Simulation summary

Calculations on SrCuCrS3 (space group P21/m) with r2SCAN+rVV10 yield a ΔE<sub>f</sub> of -1.39 eV atom⁻¹. With PET-OMAD-S (machine-learned potential), we obtain for GeIrSr<sub>2</sub> (space group No. 160) a ΔE<sub>f</sub> of -0.50 eV atom⁻¹.